Computed values

As measured, MoO2 (P42/mnm) has a formation enthalpy of -130 kcal/mol (tetragonal, TiO2 type, 298 K). We ran r2SCAN+U+rVV10 on rutile MoO2 and found that its formation energy from the elements is -2.07 eV per atom.
When Ra2SrI6 in P-3m1 is calculated with r2SCAN+rVV10, the formation energy from the elements is -1.98 eV per atom.
We ran HSEsol on HgNaSb in P63/mmc, #194 and found that its formation energy from the elements is -0.30 eV per atom.
When NbP2Ta in Imm2, #44 is calculated with r2SCAN, the formation energy from the elements is -1.07 eV per atom.
In the lab, AlGdO3 (Pnma) shows a formation enthalpy of -1785 kJ/mol (perovskite, 298 K). When AlGdO3 perovskite in Pnma, #62 is calculated with r2SCAN, the formation energy from the elements is -3.58 eV per atom.
When Fe2VBr6 in C2/m is calculated with r2SCAN+rVV10, the formation energy from the elements is -0.89 eV per atom.
When SrFeN in Cmcm is calculated with r2SCAN, the formation energy from the elements is -0.49 eV per atom.
When Ca2O12Ti5 in P-1, #2 is calculated with r2SCAN, the formation energy from the elements is -3.31 eV per atom.
When CuRbS in Cmcm, #63 is calculated with PBE, the formation energy from the elements is -0.75 eV per atom.
When Cl2MgO8 (P21/c) is measured, the formation enthalpy is -135.97 kcal/mol (298 K). When Cl2MgO8 in R-3, #148 is calculated with r2SCAN, the formation energy from the elements is -0.53 eV per atom.
We ran r2SCAN+U on Cr3KO6 in P2/m, #10 and found that its formation energy from the elements is -2.11 eV per atom.
When BeI12Zr6 in R-3, #148 is calculated with r2SCAN+rVV10, the formation energy from the elements is -1.05 eV per atom.
When Ag3KSe2 in C2/m, #12 is calculated with PBE, the formation energy from the elements is -0.42 eV per atom.
When Eu2FeN2H2 in I4/mmm is calculated with r2SCAN, the formation energy from the elements is -0.81 eV per atom.
When AgBiCa in P63/mmc, #194 is calculated with r2SCAN+rVV10, the formation energy from the elements is -0.61 eV per atom.
We ran r2SCAN+U on CsVF4 in P4/mmm and found that its formation energy from the elements is -3.21 eV per atom.
When Na5Mg3Mn2Se10 in C2/m is calculated with r2SCAN, the formation energy from the elements is -1.12 eV per atom.
We ran r2SCAN on Al2C2Ce in P-3m1, #164 and found that its formation energy from the elements is -0.40 eV per atom.
As measured, SnS (Pnma) has a formation enthalpy of -100 kJ/mol, or -0.518 eV/atom (298 K). We ran PBE on SnS in Pm-3m and found that its formation energy from the elements is -0.14 eV per atom.
When AlGeLa in P42mc, #105 is calculated with r2SCAN, the formation energy from the elements is -0.79 eV per atom.
We ran r2SCAN on AlGaO8V2 in C2, #5 and found that its formation energy from the elements is -2.56 eV per atom.
We ran r2SCAN+U+rVV10 on CoMnO4Zn2 in Pm, #6 and found that its formation energy from the elements is -1.62 eV per atom.
When KGdPd4 in F-43m is calculated with r2SCAN, the formation energy from the elements is -0.45 eV per atom.
Measurements on PbSe (Fm-3m) find a formation enthalpy of -100.3 kJ/mol, or -0.5198 eV/atom (single crystal, from cell data at 490-600 K, recalculated to 298.15 K, electrochemical cell). We ran PBE on CsCl-type PbSe and found that its formation energy from the elements is -0.33 eV per atom.